1. NiAl(001) film on GaAs(001) substrate, Ge on the Ga site at the interface, 2D concentration of 1.56×10¹⁴ atoms per cm²: DFT-HSE06 (remark: a coarse k-mesh; an idealized interface; the same calculation in r2SCAN failed its lab check on Si and Ge) ΔSBH for electrons (doped − undoped) -0.42 eV
2. NbIr3 on O-terminated diamond(001): r2SCAN with HSE06 band edges (remark: this method failed its lab check) barrier height Φ_Bn 3.32 eV, barrier height Φ_Bp 1.97 eV
3. Cmmm Nb5B6(010) on Pm-3m CsBr(110): r2SCAN+rVV10 with HSE06 band edges (remark: this method failed a lab check: a barrier's change between two metals on one substrate) barrier height Φ_Bn 0.93 eV, barrier height Φ_Bp 4.63 eV
4. interface of In0.5Ga0.5P with AlAs0.875P0.125 grown on In0.6875Al0.3125P(001): HSE06 with spin–orbit coupling conduction band offset ΔE_c (positive if lower in In0.5Ga0.5P) -0.061 eV, valence band offset ΔE_v (positive if lower in AlAs0.875P0.125) 0.139 eV, computed energy gap of In0.5Ga0.5P 1.722 eV, computed energy gap of AlAs0.875P0.125 1.799 eV
5. SnO(001) (P4/nmm) on top of InN(11-20) (P63mc): r2SCAN+rVV10 interface separation energy 0.63 J/m2, d_min (film–substrate) 2.19 Å, interface dipole Δ -0.47 eV
6. La in place of Ti at the interface of C49-TiSi2(131) on Si(111), 1.3×10¹⁴ per cm²: DFT-r2SCAN (remark: an idealized interface; this method failed its lab check) energy difference between the substitutional Ti site in the first atomic layer of C49-TiSi2 and the main interface site (former minus latter) 0.00 eV, ΔE(X_Ti, bulk C49-TiSi2), referenced to the main interface site 3.45 eV
7. Nd2O2Te(103) (I4/mmm)/La2GeI2(0001) (R-3m): r2SCAN+rVV10 with HSE06 band edges (remark: 4f levels left out) valence band offset ΔE_v (positive if lower in La2GeI2) 0.39 eV, conduction band offset ΔE_c (positive if lower in La2GeI2) 1.92 eV
8. WSe2(0001) (P63/mmc) on top of Y2SiO5(20-1) (C2/c): r2SCAN+rVV10 interface separation energy 0.37 J/m2, d_min (film–substrate) 2.74 Å, interface dipole Δ -0.18 eV
9. I41/amd ZrSiO4(100) on R-3m RbTmO2(0001): r2SCAN+rVV10 with HSE06 band edges (remark: 4f levels left out) valence band offset ΔE_v (positive if lower in RbTmO2) -5.11 eV, conduction band offset ΔE_c (positive if lower in RbTmO2) -3.74 eV
10. Ag3Sn(100) (Pmmn) on top of Ba3Nb2O8(0001) (R-3m): r2SCAN+rVV10 d_min (film–substrate) 2.16 Å, interface dipole Δ 2.49 eV
11. Ge substituting for Si at the NiSi(001)/Si(001) interface, 2D concentration of 1.12×10¹⁴ atoms per cm²: DFT-r2SCAN (remark: an idealized interface; this method failed its lab check) ΔSBH for electrons (doped − undoped) -0.01 eV
12. Pmn21 Te2SO7(010) on I41/amd ZrSiO4(110): r2SCAN+rVV10 interface separation energy 0.25 J/m2, d_min (film–substrate) 2.49 Å, interface dipole Δ -1.01 eV
13. interface between largely disordered BaLu and amorphous Al2O3, with 7 O/nm² at the interface: DFT-r2SCAN (remark: a learned potential made the glass) vacuum WF of the gate electrode with the dielectric removed 2.752 eV
14. interface between crystalline NbTiC2 and amorphous HfO2: r2SCAN with HSE06 band edges (remark: a learned potential made the glass; doubtful) barrier height Φ_Bp 3.731 eV
15. interface between NbH2 and AlGaN2(0001): r2SCAN with HSE06 band edges (remark: this method failed its lab check) barrier height Φ_Bn 2.13 eV, barrier height Φ_Bp 2.05 eV
16. P-3m1 Ag2F(01-11) on R-3m SmSI(0001): r2SCAN+rVV10 with HSE06 band edges (remark: this method failed a lab check: a barrier's change between two metals on one substrate; 4f levels left out) barrier height Φ_Bn 0.63 eV, barrier height Φ_Bp 2.55 eV
17. VP(10-10) (P63/mmc) on top of HfB12(110) (Fm-3m): r2SCAN+rVV10 interface separation energy 2.87 J/m2, d_min (film–substrate) 1.86 Å, junction contact potential -0.16 eV
18. WSe2(0001) (P63/mmc) on top of K2O(111) (Fm-3m): r2SCAN+rVV10 interface separation energy 0.33 J/m2, d_min (film–substrate) 3.24 Å, interface dipole Δ 2.07 eV
19. interface between MoSi2 and Si(111), with Ir segregation: r2SCAN with HSE06 band edges (remark: this method failed its lab check) barrier height Φ_Bn 0.68 eV, barrier height Φ_Bp 0.44 eV
20. AlInAs2(100) (P-4m2) [zincblende (110)] on top of GeO2(10-11) (P3121): r2SCAN+rVV10 d_min (film–substrate) 1.74 Å
21. BeO(10-10) (P63mc) on top of RhF3(11-20) (R-3c): r2SCAN+rVV10 interface separation energy 1.98 J/m2, d_min (film–substrate) 1.57 Å, interface dipole Δ -1.20 eV
22. CdGeAs2(110) (I-42d)/MgSiAs2(110) (I-42d): r2SCAN+rVV10 (remark: this method missed its lab check) valence band offset ΔE_v (positive if lower in MgSiAs2) 0.53 eV, conduction band offset ΔE_c (positive if lower in MgSiAs2) -0.79 eV
23. Cu2S(101) (P43212) on top of CaHI(001) (P4/nmm): r2SCAN+rVV10 interface separation energy 0.29 J/m2, d_min (film–substrate) 2.93 Å, interface dipole Δ 0.33 eV
24. interface between crystalline Hf3AlN4 and amorphous HfSiO4, with 2 O/nm² at the interface: r2SCAN with HSE06 band edges (remark: a learned potential made the glass; doubtful) barrier height Φ_Bp 4.788 eV
25. interface between Pd5In3 and AlGaN2(000-1): r2SCAN with HSE06 band edges (remark: this method failed its lab check) barrier height Φ_Bn 3.04 eV, barrier height Φ_Bp 1.14 eV
26. amorphous ScTaO4 on GaN: r2SCAN with hybrid band edges (remark: a learned potential made the glass) valence band offset (VBO, barrier for holes) 1.013 eV
27. SrWO4(101) (I41/a)/HfO2(110) (Fm-3m): r2SCAN+rVV10 with HSE06 band edges valence band offset ΔE_v (positive if lower in HfO2) -1.17 eV, conduction band offset ΔE_c (positive if lower in HfO2) -0.66 eV
28. AlInAs2(100) (P-4m2) [zincblende (110)] on top of InP(110) (F-43m): r2SCAN+rVV10 interface separation work (W_sep) 1.82 J/m2, closest approach of atoms across the junction 2.37 Å, interface dipole Δ 0.09 eV
29. interface between Au2Pb and Si(001): DFT-r2SCAN specific interface energy γ_i 0.44 J/m2
30. Zn0.875Cd0.125Se/ZnS0.4375Te0.5625 on Zn0.875Cd0.125Se(001): HSE06 with spin–orbit coupling conduction band offset ΔE_c (positive if lower in Zn0.875Cd0.125Se) 0.465 eV, valence band offset ΔE_v (positive if lower in ZnS0.4375Te0.5625) -0.601 eV, computed energy gap of Zn0.875Cd0.125Se 2.141 eV, computed energy gap of ZnS0.4375Te0.5625 2.005 eV
31. PdCu3(110) (Pm-3m) on top of CdS(110) (F-43m): r2SCAN+rVV10 d_min (film–substrate) 2.25 Å, interface dipole Δ -0.69 eV
32. interface between crystalline NbRu and amorphous HfO2, with 7 O/nm² at the interface: r2SCAN with HSE06 band edges (remark: a learned potential made the glass; doubtful) barrier height Φ_Bp 3.441 eV